Simulation summary

[HSE06] interstitial oxygen near the 4H-SiC(0001)/Al2O3 interface, 0.4 Å into the amorphous Al2O3 from interface 2, the C face, (000-1), of 4H-SiC against Al2O3, bonded to 3 Si at charge +2, bonded to 2 Al + 1 C at charge -2 (remark: one site in one model): total spin magnetisation in charge state 0 = 0.00 Bohr magnetons, d_min of the O atom (bond to C, q = 0) = 1.425 Å, net atomic charge on the O atom from IAO population analysis, charge state 0 = -0.68 e
[r2SCAN+rVV10] (101) surface of α-cristobalite SiO2 with 4.9 Q³ silanols/nm², band of the antisymmetric Si-C stretch of CH3 bonded to Si (mixed with the motion of the slab's own bonds; rock of CH3 bonded to Si; 2 modes per cell) at the reacting site before the step O-SiMe3* + HfCl4 → O-HfCl3* + SiMe3Cl (earlier: SiMe3(NMe2) binds at O-H and loses NMe2 as HNMe2), 1.6 nm² supercell (remark: such values missed their lab check in r2SCAN+rVV10; less sure, as it couples to atoms that were held): mean harmonic wavenumber weighted by IR intensity = 690 cm^-1, harmonic wavenumber with deuterium substituted for hydrogen = 589 cm^-1
[transition-state theory on PBEsol with r2SCAN+rVV10's prefactor] a single Co adatom on Ta(110) with Zn in a quarter of its top layer (remark: not checked against measurements; functionals disagree on its spin; the added element's arrangement is assumed): surface-diffusion hop rate per path, lowest-barrier direction, 25 °C = 0.00046 s⁻¹, surface-diffusion hop rate per path, lowest-barrier direction, 100 °C = 0.79 s⁻¹, surface-diffusion hop rate per path, lowest-barrier direction, 250 °C = 3800 s⁻¹, surface-diffusion hop rate per path, lowest-barrier direction, 400 °C = 420000 s⁻¹
[DD-PBE0 on HSE06 geometries] HfO4Zr (space group No. 7), (C_O + Si_Hf) complex, polar orthorhombic phase, Hf and Zr in alternate (001) planes, charge -1, spin 1/2, on the O site with 2 Hf and 2 Zr at a mean 2.19 Å, about C1 symmetry, nucleus: Zr with 6 O at 2.04 to 2.28 Å and 1 C at 2.33 Å, 2.33 Å from the atom with the most spin (remark: this charge is never the stable one; the isotropic part is numerically unsure by about 3 MHz; the isotropic part lacks core polarization): a_iso(⁹¹Zr) = -28.1 MHz
[PBEsol] alpha-Ti (space group P63/mmc), Mn migration by the vacancy mechanism, path: the lowest for long-range travel within one plane, on Ti's site, paired with a vacancy of Ti (remark: a rival form or path lies close; it may have changed its form; this method missed its lab check): E_m at +2% biaxial (001) in-plane strain = 0.512 eV
[DD-RSH-CAM] SeZn, Ir_Zn: free-to-bound emission linewidth at 300 K (electron capture in charge state +1) = 0.32 eV
[RPBE//rev-vdW-DF2] HCOOH(ads) → COOH(ads) + H(ads) on chd-precovered (1.3 nm⁻²) Ru(0001), 1.59 nm² cell, chd: 1,3-cyclohexadiene (remark: the search may have missed a lower arrangement of the layer; any barrier to entering the layer is left out): transition-state energy relative to the gas-phase reactant = 0.42 eV
[DD-PBE0 on HSE06 geometries] Ge, (Ga_Ge + S_Ge) complex, at the measured lattice, charge 0, spin 1/2, about C3v symmetry, nucleus: Ge with 3 Ge at 2.45 to 2.46 Å and 1 S at 2.48 Å, with the most spin, mean of 3 alike (remark: the cell is far too small for this state; sensitive to the k-mesh; the isotropic part lacks core polarization): ⁷³Ge isotropic HF parameter a = -42.9 MHz, b(⁷³Ge) (hyperfine tensor with A∥ = a + 2b) = -3.95 MHz